Calculated properties

| Formula | Symmetry | Case | Method | Result |
|---|---|---|---|---|
| orthorhombic CuGeO₂ | Cmc2₁ | -2% equibiaxial strain in (001) | GGA-PBE | electronic density of states near the Fermi level (within about 0.2 eV) 0.326 states/eV per atom; strain energy per atom 7.447 meV per atom; mean in-plane normal stress in the tension-positive convention -4.783 GPa |
| rocksalt BiSe | - | - | r2SCAN+D4 | electronic density of states near the Fermi level (within about 0.2 eV) 0.732 states/eV per atom |
| orthorhombic CaAgO₂ | Cmme | [001] axis strained uniaxially by -1.2% | GGA-PBEsol | cell parameter a 6.853 Å; cell parameter along the b axis 9.059 Å; lattice parameter c 3.353 Å; mass per unit volume 5.742 g/cc; average nearest-neighbor distance 2.191 Å; shortest Ag–neighbor distance in the first coordination shell 2.092 Å |
| tetragonal BaPbSn₂O₆ | P4/mmm | at the lattice parameters of BaPbTi₂O₆ | r2SCAN0 | calculated E_g 5.13 eV |
| monoclinic CoNi₄Si₁₀ | C2/m | +1% equibiaxial strain in (001) | GGA-PBEsol | distance from Ni to its farthest first-shell neighbor 2.360 Å; out-of-plane strain normal to (001) -1.011 % |
| hexagonal NbWS₄ | P6̄m2 | - | r2SCAN+D3(BJ)-ATM | cell volume per atom 18.9 Å^3/atom |
| orthorhombic CoPt₂Ni | Pmm2 | - | GGA-PBE | magnetic moment 0.82 μ_B/atom |
| rhombohedral Pb₂Si₃C₃Sn₂ | R3m | - | PET-OMat-S (machine-learned potential) | enthalpy of formation 0.37 eV per atom |